DFT results

With r2SCAN meta-GGA, we obtain for AgNi5 (Pmmm) (at the lattice parameters of AgCu5) a net magnetic moment μ of 0.60 μB per atom.
Calculations on VCo3Al2 (P4/mmm) (-2.4% axial strain in the [001] direction) with DFT (PBEsol) yield a net magnetic moment μ of 0.35 μB per atom.
With HSEsol, we obtain for GdCuOSe (P4/nmm) a net magnetic moment μ of 1.75 μB per atom.
Calculations on MnZn2CoSe4 (P-42m) (+1.5% axial strain in the [001] direction) with DFT (PBEsol) (remark: doubtful: a reported test of magnetic order or of stability may not show what is said of it) yield a net magnetic moment μ of 0.25 μB per atom.